Computed values

Calculations on YbNi2P2 (I4/mmm) with r²SCAN yield a C_abs/V of a small sphere in water (400–700 nm) of 18 μm²/μm³ and a C_abs/V of a small sphere in water (700–1350 nm) of 8.0 μm²/μm³.

Calculations on hexagonal LuAuSi (P6̄m2, no. 187) with r²SCAN yield a C_abs/V of a small sphere in water (400–700 nm) of 13 μm²/μm³ and a C_abs/V of a small sphere in water (700–1350 nm) of 2.7 μm²/μm³.

Calculations on LaPt6B2 (P6/mmm) with r²SCAN yield a C_abs/V of a small sphere in water (400–700 nm) of 16 μm²/μm³ and a C_abs/V of a small sphere in water (700–1350 nm) of 7.6 μm²/μm³.

With r²SCAN, we obtain for tetragonal Rh₂NbIn (P4/mmm, no. 123) a C_abs/V of a small sphere in water (400–700 nm) of 13 μm²/μm³ and a C_abs/V of a small sphere in water (700–1350 nm) of 4.3 μm²/μm³.